First-principles data

- near-interfacial germanium vacancy in a SiO₂/Si₀.₇₅Ge₀.₂₅ heterostructure ((001) orientation, Si₀.₇₅Ge₀.₂₅ strained to match Si), 0.5 Å into the Si0.75Ge0.25 from interface 1, at a site bonded to 1 Ge + 3 Si: HSE06 (remark: one site in one model; shallow levels aren't counted; includes a wider rearrangement of the stack) stable charge state q for EF anywhere in the Si₀.₇₅Ge₀.₂₅ band gap 0.00 e
- a Si dangling bond (backed by two Ge and one Si) with As in place of the Si near the interface of HfO2/SiO2 on Si0.75Ge0.25(001) strained to Si, 0.6 Å into the Si0.75Ge0.25 from interface 4, the lower (001) face of Si0.75Ge0.25 against SiO2: HSE06 (remark: one site in one model; shallow levels aren't counted) stable charge state q for EF anywhere in the Si₀.₇₅Ge₀.₂₅ band gap 0.00 e